| formula | case | method | remark | lg(k′/s⁻¹) at 200 °C and 100 Pa coreactant partial pressure, pseudo-first-order | lg(k′/s⁻¹) at 300 °C and 100 Pa coreactant partial pressure, pseudo-first-order | lg(k′/s⁻¹) at 400 °C and 100 Pa coreactant partial pressure, pseudo-first-order |
|---|---|---|---|---|---|---|
| gas-phase reaction Co(acac)(C2H4)2 + H2 → CoH(C2H4)2 + Hacac | acac: acetylacetonato | transition-state theory on CCSD(T)//PBE0-D3(BJ) | not checked against measurements; the saddle lies below the separated products; a ground state's spin is unsure; oxidative addition wasn't searched | -9.3 | -6.9 | -5.3 |
| gas-phase reaction AsCl3 + H2O → AsCl2(OH) + HCl | - | transition-state theory on ωB97M(2)//PBE0-D3(BJ) | not checked against measurements; the barrier from the reactants' complex may be much higher | -4.9 | -3.6 | -2.7 |
| gas-phase reaction Ti(NEt2)4 + H2S → Ti(NEt2)3(SH) + HNEt2 | - | transition-state theory on ωB97M(2)//PBE0-D3(BJ) | not checked against measurements; the barrier from the reactants' complex may be much higher | 0.7 | 0.9 | 1.0 |
| gas-phase reaction GaMe2Cl + H2O → GaMeCl(OH) + CH4 | - | transition-state theory on r2SCAN-D4//PBE0-D3(BJ) | not checked against measurements; the barrier from the reactants' complex may be much higher | -2.2 | -1.3 | -0.7 |
| gas-phase reaction SiH2Me2 + HF → SiH2MeF + CH4 | - | transition-state theory on CCSD(T)//PBE0-D3(BJ) | not checked against measurements; the barrier from the reactants' complex may be much higher | -14.1 | -11.1 | -9.0 |
| gas-phase reaction Te(OEt)2 + H2O → Te(OH)(OEt) + EtOH | - | transition-state theory on r2SCAN-D4//PBE0-D3(BJ) | not checked against measurements; the barrier from the reactants' complex may be much higher | -2.3 | -1.5 | -0.9 |
| gas-phase reaction SiH2(NEt2)2 + NH3 → SiH2(NH2)(NEt2) + HNEt2 | - | transition-state theory on ωB97M(2)//PBE0-D3(BJ) | not checked against measurements; the barrier from the reactants' complex may be much higher | -11.6 | -9.3 | -7.7 |
| gas-phase reaction Te(NMe2)2 + NH3 → Te(NH2)(NMe2) + HNMe2 | - | transition-state theory on r2SCAN-D4//PBE0-D3(BJ) | not checked against measurements; the barrier from the reactants' complex may be much higher | -4.1 | -2.9 | -2.1 |